Computed values

Compound & System & Method & Remark & Log10 of the uptake rate on Cu(111) over that on SiOCH (150 °C) & Log10 of the uptake rate on Cu(111) over that on SiOCH (250 °C) & Log10 of the uptake rate on Cu(111) over that on SiOCH (350 °C) \\
\hline
pristine Cu(111) against a methylated amorphous SiO2 model of SiOCH bearing 2.8 Si-CH3 and 1.4 OH groups per nm² & initial uptake of RuO4 after the inhibitor pivalic acid (100 Pa; a layer with a one-molecule gap in each cell wherever it stays), precursor partial pressure 10 Pa & transition-state theory on rev-vdW-DF2//r²SCAN+rVV10 (no better than guessing on published processes) & this method missed its lab check on sticking probabilities; first steps on ideal surfaces, not a film's selectivity; one patch of a glass that a learned potential made; the slab may have a lower form; this approach missed its lab check on selectivity; uptake on Cu(111) is rough; uptake on SiOCH may be too low & 13.8 & 11.9 & 10.6 \\